DFT results

monoclinic W2TaVC2 [Cm]; PBEsol; volume per atom 12.3 A^3/atom
tetragonal SrAu2GaSn [I-4m2]; r²SCAN; ρλ product along [001] 21.67 10⁻¹⁶ Ω m²
cubic La7In [Fm-3m]; MS0; E_form -0.15 eV atom⁻¹
rhombohedral Pb3SnSe4 [R-3m], -1% biaxial strain in the (0001) plane; r²SCAN; volume per atom 28.6 A^3/atom